First-principles data

HSE06 gives a substitutional platinum impurity in Si (charge +1, spin 1/2, about C3v symmetry, nucleus: Si with 4 Si at 2.35 to 2.36 Å, 5.88 Å from the atom with the most spin, mean of 3 alike) (remark: the isotropic part lacks core polarization) a principal ²⁹Si hyperfine value (smallest in size) of -3.15 MHz, a principal ²⁹Si hyperfine value (middle in size) of -3.30 MHz and a principal ²⁹Si hyperfine value (largest in size) of -7.33 MHz.